Computed values

crystal, symmetry, system, method, remark, ΔE_sub [eV]
Cl₂CoH₄O₂, C2/m, "substitutional Ni on the Co site (Ni(Co)), sublattice concentration 1/4", TPSS, doubtful: it includes the strain energy of another functional's geometry, 0.09
KLaTa2O6, Cmmm, "F substituting for O (site 1 of 3), 1 in 18", SevenNet-l3i5 (machine-learned potential), -, 1.11
InN₃ScY, I4mm, "substitutional Al on the Sc site (Al(Sc)), sublattice concentration 1/5", DFT-PBE, -, 2.28
ordered Ta₂Se₀.₅S₀.₅, P4mm, "substitutional Br on the S site (Br(S)), sublattice concentration 1/4", DFT-PBEsol, -, 1.53